Simulation summary

## Tl2CrBr4 (I4/mmm)
r2SCAN+U+rVV10 results
6s-projected electron count per Tl site in the occupied bands: 2.0
barycentre of the filled part of the Tl 6s band referenced to the Fermi energy: -5.60 eV
6p-projected electron count per Tl site in the occupied bands: 0.8
3d-projected electron count per Cr site in the occupied bands: 4.7
barycentre of the filled part of the Cr 3d band referenced to the Fermi energy: -2.74 eV
4p-projected electron count per Br site in the occupied bands: 5.4

## BiPt$_{2}$Te$_{3}$ (No. 164)
r2SCAN+rVV10 results
5s-projected electron count per Te site in the occupied bands: 1.9
barycentre of the filled part of the Te 5s band referenced to the Fermi energy: -11.99 eV
5p-projected electron count per Te site in the occupied bands: 4.1
barycentre of the filled part of the Te 5p band referenced to the Fermi energy: -3.85 eV

## Cr$_{2}$LaO$_{8}$Rb (No. 126)
r²SCAN results
3d-projected electron count per Cr site in the occupied bands: 3.9
occupied Cr 3d band center relative to the valence band maximum: -3.64 eV
2p-projected electron count per O site in the occupied bands: 4.7
occupied O 2p band center relative to the valence band maximum: -2.01 eV

## GaSnZn$_{4}$ (No. 216)
r²SCAN results
5s-projected electron count per Sn site in the occupied bands: 1.8
barycentre of the filled part of the Sn 5s band referenced to the Fermi energy: -6.93 eV
5p-projected electron count per Sn site in the occupied bands: 3.1
barycentre of the filled part of the Sn 5p band referenced to the Fermi energy: -3.97 eV

## C$_{16}$H$_{13}$BrN$_{2}$O$_{5}$Pd (No. 2)
r2SCAN+rVV10 results
2p-projected electron count per N site in the occupied bands: 3.5
occupied N 2p band center relative to the valence band maximum: -5.51 eV
1s-projected electron count per H site in the occupied bands: 0.7
occupied H 1s band center relative to the valence band maximum: -5.99 eV
4d-projected electron count per Pd site in the occupied bands: 8.8
occupied Pd 4d band center relative to the valence band maximum: -1.90 eV

## Cu$_{2}$O$_{24}$P$_{6}$Ti$_{3}$W (No. 1)
r2SCAN+U results
3d-projected electron count per Cu site in the occupied bands: 9.7
occupied Cu 3d band center relative to the valence band maximum: -0.55 eV
3d-projected electron count per Ti site in the occupied bands: 1.9
occupied Ti 3d band center relative to the valence band maximum: -6.12 eV
5d-projected electron count per W site in the occupied bands: 3.5
occupied W 5d band center relative to the valence band maximum: -4.59 eV

## Ni$_{2}$RhTe$_{4}$ (No. 74)
r²SCAN results
3d-projected electron count per Ni site in the occupied bands: 8.9
barycentre of the filled part of the Ni 3d band referenced to the Fermi energy: -2.19 eV
4d-projected electron count per Rh site in the occupied bands: 8.3
barycentre of the filled part of the Rh 4d band referenced to the Fermi energy: -2.96 eV
5s-projected electron count per Te site in the occupied bands: 1.8
barycentre of the filled part of the Te 5s band referenced to the Fermi energy: -11.97 eV

## NiPtGeO6 (P-31c)
r2SCAN+U results
4p-projected electron count per Ge site in the occupied bands: 0.8
barycentre of the filled part of the Ge 4p band referenced to the Fermi energy: -5.33 eV
2p-projected electron count per O site in the occupied bands: 4.9
barycentre of the filled part of the O 2p band referenced to the Fermi energy: -3.57 eV

## AlGa$_{2}$Sc$_{6}$ (No. 71)
r²SCAN results
3p-projected electron count per Al site in the occupied bands: 2.8
barycentre of the filled part of the Al 3p band referenced to the Fermi energy: -1.89 eV

## Br$_{6}$CsMnTi (No. 5)
r2SCAN+U+rVV10 results
5p-projected electron count per Cs site in the occupied bands: 6.0
occupied Cs 5p band center relative to the valence band maximum: -7.67 eV
3d-projected electron count per Mn site in the occupied bands: 5.2
occupied Mn 3d band center relative to the valence band maximum: -3.57 eV
3d-projected electron count per Ti site in the occupied bands: 2.4
occupied Ti 3d band center relative to the valence band maximum: -2.08 eV

## Br$_{6}$InRh (No. 5)
r2SCAN+rVV10 results
5s-projected electron count per In site in the occupied bands: 1.0
occupied In 5s band center relative to the valence band maximum: -6.07 eV
5p-projected electron count per In site in the occupied bands: 1.5
4d-projected electron count per Rh site in the occupied bands: 7.8
occupied Rh 4d band center relative to the valence band maximum: -2.06 eV
4p-projected electron count per Br site in the occupied bands: 5.2

## Cr$_{3}$GeNa$_{3}$O$_{8}$ (No. 166)
r2SCAN+U results
3d-projected electron count per Cr site in the occupied bands: 4.1
occupied Cr 3d band center relative to the valence band maximum: -2.06 eV
4s-projected electron count per Ge site in the occupied bands: 0.6
occupied Ge 4s band center relative to the valence band maximum: -7.75 eV
4p-projected electron count per Ge site in the occupied bands: 0.9
occupied Ge 4p band center relative to the valence band maximum: -5.24 eV

## C10H28Cl4N4O4 (P-1)
r2SCAN+rVV10 results
2p-projected electron count per N site in the occupied bands: 3.3
occupied N 2p band center relative to the valence band maximum: -7.76 eV
3p-projected electron count per Cl site in the occupied bands: 5.7
occupied Cl 3p band center relative to the valence band maximum: -0.47 eV

## Ti8ZnBi2 (C2/m)
r²SCAN results
6p-projected electron count per Bi site in the occupied bands: 3.8
barycentre of the filled part of the Bi 6p band referenced to the Fermi energy: -3.50 eV

## In$_{2}$O$_{5}$Zn$_{2}$ (No. 160)
r²SCAN results
2p-projected electron count per O site in the occupied bands: 5.1
occupied O 2p band center relative to the valence band maximum: -2.29 eV

## GaO$_{24}$P$_{6}$Sb$_{3}$ (No. 146)
r²SCAN results
4s-projected electron count per Ga site in the occupied bands: 0.5
occupied Ga 4s band center relative to the valence band maximum: -7.59 eV
4p-projected electron count per Ga site in the occupied bands: 0.8
occupied Ga 4p band center relative to the valence band maximum: -5.13 eV
5s-projected electron count per Sb site in the occupied bands: 0.7
occupied Sb 5s band center relative to the valence band maximum: -10.26 eV